DFT results

We ran r2SCAN meta-GGA on monoclinic Zr4Ti2C3S3 (space group C2/c) and found that its field gradient Vzz (Ti) is 1.57 ×10²¹ V/m², its field gradient's asymmetry (Ti) is 0.42, its quadrupole coupling size (Ti) is 9.37 MHz and its highest NQR line (Ti) is 1.97 MHz. We ran r2SCAN meta-GGA on Y3Ni2Si4 (space group C2/m) and found that its field gradient Vzz (Ni) is 2.09 ×10²¹ V/m², its field gradient's asymmetry (Ni) is 0.38, its quadrupole coupling size (Ni) is 8.19 MHz and its highest NQR line (Ni) is 4.19 MHz. We ran r2SCAN meta-GGA on orthorhombic Ta5Ru6Cu (space group Immm) and found that its field gradient Vzz (Cu) is -0.36 ×10²¹ V/m², its field gradient's asymmetry (Cu) is 0.48, its quadrupole coupling size (Cu) is 1.90 MHz and its highest NQR line (Cu) is 0.983 MHz. We ran r2SCAN meta-GGA on ScNiAlN (space group P4/nmm) and found that its field gradient Vzz (Sc) is 0.07 ×10²¹ V/m², its field gradient's asymmetry (Sc) is 0.00, its quadrupole coupling size (Sc) is 0.367 MHz, its highest NQR line (Sc) is 0.079 MHz, its field gradient Vzz (Ni) is 4.31 ×10²¹ V/m² and its field gradient's asymmetry (Ni) is 0.00. When hexagonal LaZnSn (space group P-6m2) is calculated with r2SCAN meta-GGA, the field gradient Vzz (La) is 2.89 ×10²¹ V/m², the field gradient's asymmetry (La) is 0.00, the quadrupole coupling size (La) is 14.4 MHz, the highest NQR line (La) is 3.08 MHz, the field gradient Vzz (Zn) is 1.46 ×10²¹ V/m² and the field gradient's asymmetry (Zn) is 0.00. We ran r2SCAN meta-GGA on orthorhombic LaPd2P (space group Cmcm) and found that its field gradient Vzz (La) is -5.78 ×10²¹ V/m², its field gradient's asymmetry (La) is 0.18, its quadrupole coupling size (La) is 28.8 MHz, its highest NQR line (La) is 6.15 MHz, its field gradient Vzz (P) is 1.38 ×10²¹ V/m² and its field gradient's asymmetry (P) is 0.05. We ran r2SCAN meta-GGA on Sc2Mg2Ti (space group I4/mmm) and found that its field gradient Vzz (Sc) is -0.29 ×10²¹ V/m², its field gradient's asymmetry (Sc) is 0.04, its quadrupole coupling size (Sc) is 1.56 MHz, its highest NQR line (Sc) is 0.335 MHz, its field gradient Vzz (Mg) is -0.02 ×10²¹ V/m² and its field gradient Vzz (Ti) is 1.29 ×10²¹ V/m². We ran r2SCAN meta-GGA on orthorhombic Mg3Ni2Ge2 (space group Pbcm) and found that its field gradient Vzz (Ni) is 1.72 ×10²¹ V/m², its field gradient's asymmetry (Ni) is 0.76, its quadrupole coupling size (Ni) is 6.72 MHz and its highest NQR line (Ni) is 3.67 MHz. We ran r2SCAN meta-GGA on monoclinic Nb2BeGe (space group P2_1/m) and found that its field gradient Vzz (Be) is 0.11 ×10²¹ V/m², its field gradient's asymmetry (Be) is 0.60, its quadrupole coupling size (Be) is 0.136 MHz, its highest NQR line (Be) is 0.072 MHz, its field gradient Vzz (Ge) is -1.34 ×10²¹ V/m² and its field gradient's asymmetry (Ge) is 0.42. We ran r²SCAN+rVV10 on monoclinic Cu2HgGeTeSe3 (space group Cm) and found that its field gradient Vzz (Cu) is -1.04 ×10²¹ V/m², its field gradient's asymmetry (Cu) is 0.98, its quadrupole coupling size (Cu) is 5.52 MHz, its highest NQR line (Cu) is 3.18 MHz, its field gradient Vzz (Ge) is -1.18 ×10²¹ V/m² and its field gradient's asymmetry (Ge) is 0.35. We ran r2SCAN meta-GGA on triclinic AgMg2Nb2O8 (space group P-1) and found that its field gradient Vzz (Ag) is -11.8 ×10²¹ V/m² and its field gradient's asymmetry (Ag) is 0.14. We ran r2SCAN meta-GGA on rhombohedral SrHf4(AsO4)6 (space group R-3) and found that its field gradient Vzz (Sr) is -12.2 ×10²¹ V/m², its field gradient's asymmetry (Sr) is 0.00, its quadrupole coupling size (Sr) is 89.9 MHz, its highest NQR line (Sr) is 15.0 MHz, its field gradient Vzz (As) is -2.03 ×10²¹ V/m² and its field gradient's asymmetry (As) is 0.77. When Ba2SrTe2 (space group P4/mbm) is calculated with r²SCAN+rVV10, the field gradient Vzz (Ba) is -4.41 ×10²¹ V/m², the field gradient's asymmetry (Ba) is 0.32, the quadrupole coupling size (Ba) is 25.2 MHz, the highest NQR line (Ba) is 12.8 MHz, the field gradient Vzz (Sr) is -5.26 ×10²¹ V/m² and the field gradient's asymmetry (Sr) is 0.00. We ran r2SCAN meta-GGA on tetragonal BaRhSn3 (space group I4mm) and found that its field gradient Vzz (Ba) is 1.80 ×10²¹ V/m², its field gradient's asymmetry (Ba) is 0.00, its quadrupole coupling size (Ba) is 10.3 MHz, its highest NQR line (Ba) is 5.14 MHz, its field gradient Vzz (Rh) is -0.75 ×10²¹ V/m² and its field gradient's asymmetry (Rh) is 0.00. When orthorhombic Ag2SnSeS2 (space group Cmc2_1) is calculated with r²SCAN+rVV10, the field gradient Vzz (S) is 12.5 ×10²¹ V/m², the field gradient's asymmetry (S) is 0.06, the quadrupole coupling size (S) is 20.9 MHz and the highest NQR line (S) is 10.5 MHz. When tetragonal LaCu9Zn2 (space group I4_1/amd) is calculated with r2SCAN meta-GGA, the field gradient Vzz (La) is 0.84 ×10²¹ V/m², the field gradient's asymmetry (La) is 0.00, the quadrupole coupling size (La) is 4.19 MHz, the highest NQR line (La) is 0.897 MHz, the field gradient Vzz (Zn) is -2.39 ×10²¹ V/m² and the field gradient's asymmetry (Zn) is 0.53.